- a-Si₃N₄ surface at coverages of 4.3 nm⁻² for NH₂ and 4.3 nm⁻² for NH, etch step (*N)2(*NH)Si(NH2) + HCl(g) → (*N)2(*NH)SiCl + NH3(g) (HCl replacing NH2), scission of the 1.71 Å bond at the Si with starting Si-N bonds of 1.71, 1.71, 1.81 and 1.85 Å, in-plane cell area 1.16 nm²: HSE06-D3(BJ)//r²SCAN+rVV10 (remark: one patch of a glass that a learned potential made; one site of one small amorphous model; the surface is metastable, as it has a lower form) theoretical pre-reaction bandgap of the thin slab with surface states 4.34 eV, highest occupied orbital energy of the initial slab on the absolute vacuum scale -5.17 eV, vacuum-aligned LUMO level of the starting slab -0.83 eV
- reduced-density amorphous InGaZnO₄ (ρ = 5.24 g cm⁻³), O atom (of a hydroxyl; neighbours Ga at 2.00 Å (which has 5 O), In at 2.16 Å (5 O); H at 0.974 Å; 0.97 Å from the defect) at interstitial H (charge -1; as a hydroxyl; nearest metals Ga at 2.5 Å, Ga at 2.7 Å, In at 2.7 Å, Ga at 3.3 Å and Zn at 3.3 Å): DFT (r2SCAN) (remark: such values missed their lab check; a learned potential made the glass; metals trap two of the electrons, and in HSE06 such forms are almost never as stable as charge +1; includes a lasting rearrangement of the glass) NQCC C_Q for ¹⁷O -5.97 MHz, electric field gradient asymmetry parameter 0.88
- Co adatom on Si-terminated fluorite CoSi2(311), bulk-truncated surface, most stable termination: DFT (r2SCAN) (remark: not checked against measurements; its lowest form is Si vacancy plus Si adatom plus Co adatom; this ideal face wouldn't be stable in equilibrium) magnitude of the imaginary mode frequency at the saddle point for the hop along [01̄1] 1.2 THz
- diamond (carbon), Cl substitutional (Cl_C), charge +2, spin 1/2, about C3v symmetry, nucleus: C with 4 C at 1.52 to 1.54 Å, 3.67 Å from the atom with the most spin, mean of 3 alike: hybrid DFT (HSE06) isotropic HFCC for ¹³C 10.9 MHz, dipolar ¹³C hyperfine coupling constant T (A∥ = a_iso + 2T) 1.34 MHz, N↑ − N↓ in the atom's Voronoi cell 0.010 electrons, s-projected spin magnetization within the atom's PAW sphere 0.002 electrons, atomic p spin population ρ_p (PAW sphere) 0.005 electrons
- non-crystalline In–Ga–Zn oxide with [In]:[Ga]:[Zn] = 1:4:1, Ga atom (neighbours O at 1.90, 1.90 and 1.91 Å; H at 1.56 Å; nearest metal Ga at 2.92 Å; 1.56 Å from the defect) at an O vacancy holding one H (charge -1; as H on metal; the missing O was bonded to 1 In and 2 Ga; nearest metals Ga at 1.4 Å, In at 1.9 Å, Ga at 2.1 Å, In at 3.4 Å and Ga at 3.5 Å): LAK on r²SCAN geometries (remark: such values missed their lab check; a learned potential made the glass; metals trap two of the electrons, and in HSE06 such forms are almost never as stable as charge +1) C_Q(⁷¹Ga) 38.9 MHz, electric field gradient asymmetry parameter 0.56
- a (110) superlattice of perovskite SrTiO3 and LaScO3, 1 and 1 cation planes in turn, stress-free, space group P21, pseudocubic axes a ≤ b: PBEsol on r²SCAN+rVV10 geometries (remark: this method missed its lab check) ε_∞,aa 5.33, electronic dielectric constant ε_∞ along b 5.47, optical-frequency dielectric constant for E ∥ c 5.29
- clean (001) surface of monoclinic HfO₂, ordered monolayer of the sulfonic acid C12H26O3S (R-SO3H → RSO3* + H*, R = dodecyl, H* on a surface anion), molecules packed at 2.53 per nm², 2 to a cell: BEEF-vdW on rev-vdW-DF2 geometries (remark: this kind of calculation missed its lab check; such changes were mostly too negative; includes a rearrangement of the surface) ΔWF upon coating (vacuum-level offset, band bending not included) -1.26 eV
- gallium substituted for one ruthenium atom 4.2 Å beneath the CsCl-type RuSi(110) surface terminated by both ruthenium and silicon: RPBE on rescaled rev-vdW-DF2 geometries (remark: the same calculation in rev-vdW-DF2 missed its lab check on pure metals) E_subst for Ga replacing Ru, with μ(Ga) = E(GaH₃, gas) − (3/2)E(H₂, gas) and μ(Ru) = E(solid Ru) per atom 2.02 eV
- gaseous CF2CCHCCF, N₂ bath gas at 100 Pa, reactant at 10 Pa: unimolecular rate theory on ωB97M-V//PBE0-D3(BJ) (remark: this method missed its lab check on main-group rates; faster routes may be missing) log10 of the upper limit to the total single-step unimolecular decomposition rate in s⁻¹ at 100 °C -31.8, log10 of the upper limit to the total single-step unimolecular decomposition rate in s⁻¹ at 200 °C -21.5, log10 of the upper limit to the total single-step unimolecular decomposition rate in s⁻¹ at 300 °C -14.7, log10 of the upper limit to the total single-step unimolecular decomposition rate in s⁻¹ at 400 °C -10.0, T at which k_uni,max = 0.01 s⁻¹ (upper bound, all one-step unimolecular decomposition channels) 680 °C
- BH/Rh(111) adsorption system: RPBE//rev-vdW-DF2 (remark: the same calculation in rev-vdW-DF2 missed its lab check) ΔE_form (ref. BH₃(g) and H₂(g)) -1.61 eV
- Ta₂C (ditantalum carbide) (P3̄m1, no. 164), H trapped at a vacancy of Ta: DFT (r2SCAN) (remark: not checked against measurements) log10 of the vacancy-to-host-atom ratio at which half of the hydrogen is trapped at 100 °C -12.6, log10 of the vacancy-to-host-atom ratio at which half of the hydrogen is trapped at 400 °C -7.0, log10 of the vacancy-to-host-atom ratio at which half of the hydrogen is trapped at 800 °C -4.4
- interstitial H near the interface of amorphous SiO2 on amorphous InGaZnO4 (model 2), 0.4 Å into the amorphous SiO2 from interface 2, bonded to 1 O at charge +1, bonded to 1 Zn at charge -1: hybrid DFT (HSE06) (remark: one site in one model; its depth differs with its charge) net spin moment of the cell at charge +1 0.00 μB, d(H–O), shortest bond of the H atom, q = +1 0.965 Å, IAO partial charge on H (charge state +1) 0.40 e
- samarium-doped Hf₀.₅Zr₀.₅O₂ in the polar Pca2_1 phase, Sm on 6.25% of cation sites with compensating V_O on 1.56% of O sites, fully relaxed, single Hf₁₅Zr₁₅Sm₂O₆₃ SQS: r²SCAN+rVV10 direction-averaged clamped-strain static permittivity 23.3, ε_11^S (static, a = long axis) 20.2, strain-clamped static dielectric constant ε_bb 24.4, ε_c at fixed strain (static, polar axis) 25.2
- the gas-phase dissociative ionization e⁻ + Mo(SiMe3)F5 → Mo(SiMe3)F4 + F⁺ + 2 e⁻: B2GP-PLYP-D3(BJ)//ωB97X-D3(BJ) (remark: not checked against measurements; the neutral has a lower form) 0 K thermochemical threshold energy 20.98 eV
- GaN (gallium mononitride), F in an interstitial position (Fᵢ): DD-RSH-CAM (remark: a lower state may be missing; this method missed its lab check) most positive thermodynamically stable charge state 1 e, lower limit of the stable charge states -1 e
- 4H-carborundum, W on the Si site (W_Si), 4H polytype, charge +2, on the Si site with 4 C at 1.88 to 1.89 Å, atom: W with 4 C at 1.96 Å, part of the defect: HSE06 ΔSCF on r²SCAN geometries (remark: such values missed their lab check, which had only other elements) W 4f binding energy minus that of interstitial tungsten in charge state 0 4.74 eV
- polar orthorhombic (Pca21) Hf0.5Zr0.5O2 with Sc on 3.12% of the cation sites and Ta on 3.12% of the cation sites, stress-free, one quasi-random Hf15Zr15ScTaO64 cell, lowest unconstrained path found for polarization reversal in 32 formula units: HSE06 on r²SCAN+rVV10 geometries (remark: not checked against measurements) polarization reversal barrier 67.2 meV per formula unit
- (In, Li) co-doped anatase TiO₂ (1 In_Ti + 1 Li_i in 8 f.u.), most stable of the configurations considered, cell and ions relaxed without stress, Cm (No. 8), a ≤ b along the ideal anatase axes: DFT-PBEsol (remark: the same calculation in r2SCAN+rVV10 missed its lab check; the cell is polar, so this may be a frozen ferroelectric's response) soft-mode frequency along the a axis 111 cm^-1, soft TO mode frequency for E ∥ b 31 cm^-1, ω_soft (E ∥ c) 115 cm^-1, proportion of the ionic dielectric response along a arising from the soft phonon 0.13, soft-mode fraction of the ionic dielectric constant along b 0.70, soft-mode fraction of the ionic dielectric constant along c 0.12
- Ta₄N₅ (I4/m, no. 87), Cu diffusing interstitially: RPBE on r²SCAN geometries (remark: not checked against measurements; a lower path may be missing) activation energy for migration in the [001] direction 4.04 eV, upper limit on the migration energy for diffusion in all three dimensions 4.51 eV, dissolution energy of Cu at the rate-limiting saddle point (reference: bulk copper) 6.76 eV
- splitting of adsorbed cyclo[CH(SiCl)CHCHCHCH] into surface-bound cyclopentadienyl and SiCl on the silicon-terminated (210) face of TiSi (lattice constants b < c < a): optB88-vdW//rev-vdW-DF2 (remark: the same calculation in rev-vdW-DF2 missed its lab check; the saddle has no imaginary mode on a rigid slab) activation energy from the adsorbed reactant 0.47 eV
- pristine Ru(0001), reaction [C2F3O2]* + Hf(NMe2)4 → NMe2* + [C2F3O2]Hf(NMe2)3* (Hf(NMe2)4 = tetrakis(dimethylamido)hafnium) at a full inhibitor layer of CF3COOH (bound by CF3COOH → C2O2F3* + ½ H2; 6.3 per nm²), supercell area of 1.57 nm²: r²SCAN+rVV10 (remark: not checked against measurements; from a constrained structure, not a true saddle; its electronic state is in doubt; the adsorbed precursor is ionized, so this holds only at about one per cell) activation barrier relative to the adsorbed state 5.74 eV
- SiPh(OMe)3 adsorbed on hydroxylated α-Al2O3(0001), with 15.3 bridging OH per nm², undissociated, 0.73 molecules/nm²: rev-vdW-DF2//r²SCAN+rVV10 (remark: not checked against measurements) E_ad (negative values indicate attraction to the surface) -1.01 eV
- RuAl (ruthenium monoaluminide) (Pm3̄m, no. 221), free-standing 1.81 nm thick (111) film, 21 atomic planes thick, aluminum outermost on each side: DFT (r2SCAN) (remark: not checked against measurements) formation energy per atom relative to the bulk compound at 0 K (chemical potential of excess atoms taken from aluminum metal) 0.183 eV per atom, excess energy per unit nominal surface area at 0 K with metallic aluminum as the reference for surplus atoms 1.99 J/m²
- HfCl₄ adsorption on AlN(0001) with F coverage of three quarters relative to the top Al atoms, undissociated, 1.00 molecules/nm²: ωB97M-V//r²SCAN+rVV10 (remark: not checked against measurements; the slab has an unscreened polarization field; a bond of the surface opens) E_ad (negative values indicate attraction to the surface) -3.35 eV